Calculated properties

Calculations on the (10-11) V4W surface in R-3m, rhombohedral (10.6 Å slab) with optB86b-vdW (remark: doubtful: it includes the strain energy of another functional's geometry) yield a surface energy per unit area of 3.1 J m⁻². Calculations on the (100) surface of Ta5Pt in C2/m (14.4 Å film) with HISS (remark: doubtful: it includes the strain energy of another functional's geometry) yield a surface energy per unit area of 4.0 J m⁻². With BLYP, we obtain for the (101) Ti2Co surface in I4/mmm, tetragonal (11.3 Å slab) (remark: doubtful: it includes the strain energy of another functional's geometry) a surface energy per unit area of 1.8 J m⁻². Calculations on the (11-20) BaIr2PdGa4 surface in R-3m, rhombohedral (6.4 Å slab) with r2SCAN yield a surface energy per unit area of 1.1 J m⁻².